HSE06 ΔSCF on r²SCAN+rVV10 geometries run on (101) face of alpha-cristobalite SiO₂ carrying 4.9 hydroxyls per square nanometre as single silanols, surface O atom (bonded to Si, and to Si of the adsorbate; level with the adsorbate-free surface's top heavy atom) beside the adsorbed product of the step O-H* + SiMe2(NMe2)2 → O-SiMe(NMe2)2* + CH4, adsorption density 0.61 nm⁻² (remark: its lab check passed, but had no case like this; the product may have lower forms) finished: oxygen 1s ionisation energy referred to the adsorbate-free surface's vacuum level after calibration against a single measured line = 537.57 eV, ΔEB(O 1s) relative to the substrate line = -0.38 eV